Simulation summary

PBE gives a neutral Na vacancy in Na2PtO2 [Immm] (under -1.2% of biaxial strain in the (001) plane, 35-atom cell) a theoretical maximum bandgap in the neighbourhood of the Fermi energy of 1.430 eV and a theoretical E_LUMO − E_HOMO of 0.000 eV. PBE gives a (100) slab of CoAgIr [Imm2] (6.7 Å thick) a work function of 4.0 eV. PBEsol gives a (11-20) slab of MgCdZn2S4 [R3m] (9.8 Å thick) a theoretical minimum direct energy gap of 2.265 eV. PET-OMat-S (machine-learned potential) gives the point defect Al_Zn in CuZn [R-3m] (substitution level 1/16) a substitution energy of -0.1 eV.